DFT results

[PET-MAD-S 1.6 (machine-learned potential)] monoclinic Pt5S4 (P21/c): formation enthalpy = -0.43 eV/atom
[WC] Ca2LaInSe4 (P2/m): formation enthalpy = -1.72 eV/atom
[r²SCAN] ZrHgS2 (R-3m): formation enthalpy = -1.33 eV/atom
[PET-MAD-S 1.6 (machine-learned potential)] orthorhombic ZnPdIrCa2 (Imm2): formation enthalpy = -0.61 eV/atom
[optPBE-vdW] La3Pd2NiSn3 (P-62m) (remark: doubtful: it includes the strain energy of another functional's geometry): formation enthalpy = -0.86 eV/atom
[GGA-PBEsol] monoclinic Mn2V6Ti (C2/m): formation enthalpy = -0.16 eV/atom
[PET-OMAD-S (machine-learned potential)] Cu2InGa5P4S4 (I-42m): formation enthalpy = -0.47 eV/atom
[vdW-DF] tetragonal NiTiSi2 (P4/nmm) (remark: doubtful: it includes the strain energy of another functional's geometry): formation enthalpy = -0.40 eV/atom
[vdW-DF3-opt2] orthorhombic SnSeTe (Pnma) (remark: doubtful: it includes the strain energy of another functional's geometry): formation enthalpy = -0.21 eV/atom
[r2SCAN+SOC] tetragonal Pt5TiMg4 (P4/mmm) (remark: doubtful: it includes the strain energy of another functional's geometry): formation enthalpy = -0.89 eV/atom
[r²SCAN] tetragonal Cd2Pd5Ag (I4/mmm): formation enthalpy = -0.27 eV/atom
[r2SCAN+D3(BJ)] orthorhombic VOF3 (Cmc21): formation enthalpy = -2.84 eV/atom